Calculated properties

gaseous Ti(NMe2)3(OSiH3)⁻, doublet, anion of: tris(dimethylamido)(siloxo)titanium by ωB97X-D3(BJ) → Ti Hirshfeld charge 0.45 e, min. Hirshfeld charge, single NMe2 ligand -0.34 e, maximum Hirshfeld group charge q(NMe2) of an individual dimethylamido ligand -0.32 e, Hirshfeld charge on the siloxide ligand -0.45 e, spin population (Hirshfeld) of the titanium atom 0.88, ρ_spin(Hirshfeld) per NMe₂ ligand 0.03